First-principles data

Q: What does r2SCAN+rVV10 give for BN(100) (F-43m)/Ca3WO6(001) (P2_1/c)?
A: The work of separation per unit area is 2.54 J/m2, the closest atomic contact across the interface is 1.39 Å and the interface dipole is 2.50 eV.